DFT results

Within DFT-PBEsol, HfZr3Si4Se2S2 [I4mm] is found to have a formation energy from the elements of -1.23 eV per atom.
Within DFT-PBEsol, the (010) face of ordered In₀.₂₅Ga₀.₇₅As [Cm, no. 8] (8.3-Å-thick slab) (remark: doubtful: it includes the strain energy of another functional's geometry) is found to have an E_surf of 0.55 J/m².